Calculated properties

AlGa3P4 (space group P-43m), substitutional silicon on the aluminum site, 1 in 4 by DFT-PBE (remark: doubtful: it includes the strain energy of another functional's geometry) -> substitutional energy 1.93 eV
Bi2Sb2SeTe5 (space group Pm), sheet, 1 layer by r²SCAN+D3(BJ) -> formation energy -0.16 eV per atom